First-principles data

compound	symmetry	case	theory	result
TlSeS	P21/c	-	MS-B86bl	calculated band-gap energy 0.89 eV
Cs2InCl5	No. 107	-	HSE06+BSE	Eb (lowest direct exciton) 1.865 eV; lowest optically allowed excitonic transition energy 3.554 eV; refractive index at 589 nm including excitonic effects 1.752
delta′-NbN	-	-0.75% axial strain in the [1-100] direction	CHGNet 0.3.0 (machine-learned potential)	lowest ω_opt(Γ) (< 0 if imaginary) 96.33 cm⁻¹
ordered ScZn0.75Mg0.25	No. 166	at the lattice parameters of Sc4Zn3Al	optPBE-vdW	calculated band-gap energy 0.00 eV